Simulation summary

* LiC2HO2 (P-1, no. 2): r²SCAN (remark: without LO-TO splitting) highest-frequency Γ mode without LO–TO splitting 3180 cm^-1
* ordered Ba0.5Sr0.5SeO4 (R-3, no. 148): HISS+SOC (remark: without LO-TO splitting) highest-frequency Γ mode without LO–TO splitting 968 cm^-1
* InAlPAs (Pmm2): GGA-PBEsol (remark: without LO-TO splitting) highest-frequency Γ mode without LO–TO splitting 399 cm^-1
* MnAl5 (P-62m, no. 189): GGA-PBEsol (remark: without LO-TO splitting) highest-frequency Γ mode without LO–TO splitting 422 cm^-1
* CaAg2GaGe (I4mm, no. 107): HSE (remark: without LO-TO splitting) highest-frequency Γ mode without LO–TO splitting 231 cm^-1
* ordered Mg0.5Hg0.5Se (R-3m, no. 166): SG4 (remark: without LO-TO splitting) highest-frequency Γ mode without LO–TO splitting 251 cm^-1
* W2Nb (Cmcm, no. 63): r²SCAN (remark: without LO-TO splitting) highest-frequency Γ mode without LO–TO splitting 260 cm^-1
* Sr2Al2O5 (C2/m, no. 12): HSE (remark: without LO-TO splitting) highest-frequency Γ mode without LO–TO splitting 755 cm^-1